Calculated properties

- adlayer of iodine atoms on the Si/Ti-terminated (131) facet of TiSi₂ in the C54 structure (unit cell with a < b < c), slab cell with a surface area of 1.11 nm²: r2SCAN+rVV10//rev-vdW-DF2 (remark: not checked against measurements) mean formation energy per adsorbate at 6.3 per nm², against I2(g) -1.80 eV, mean formation energy per adsorbate at 7.2 per nm², against I2(g) -1.60 eV, mean formation energy per adsorbate at 8.1 per nm², against I2(g) -1.43 eV